Computed values

| compound | system | functional | remark | vertical offset of F above the highest atoms of the clean substrate [angstrom] | closest fluorine–platinum contact distance [angstrom] | distance d_F–F to the nearest neighbouring F of the overlayer [angstrom] | Bader charge on F [e] |
|---|---|---|---|---|---|---|---|
| F absorbed interstitially just under the (111) surface of Pt | weakest-bound of 2 F_ads per cell (4.2 nm⁻²) taken to its lowest-energy F_sub site ≤ 2.15 Å deep, the rest remaining F_ads | rev-vdW-DF2 | metastable, as a structure with a displaced host atom lies lower | -0.90 | 1.97 | 3.87 | -0.61 |